At the r2SCAN+rVV10 level, charge-compensated Bi-doped HfO2, space group Pbcn (No. 60), 12.5% cation-site doping, 3.12% of O sites vacant (0 GPa, Hf28Bi4O62 quasirandom supercell, single configuration) shows a mean q_B(Bi) of 1.97 e, a mean q_B(Hf) of 2.73 e and a mean q_B(O) of -1.36 e.
At the r2SCAN+rVV10 level, polar orthorhombic (Pca21) HfO2 with Bi on 6.25% of the cation sites and compensating vacancies on 1.56% of the O sites (stress-free, one quasi-random Hf30Bi2O63 cell) shows a mean q_B(Bi) of 1.99 e, a mean q_B(Hf) of 2.73 e and a mean q_B(O) of -1.36 e.